DFT-PBE run on rhombohedral RuFeCl6 [R3], sheet, thickness 1 layer finished: calculated band-gap energy = 0.00 eV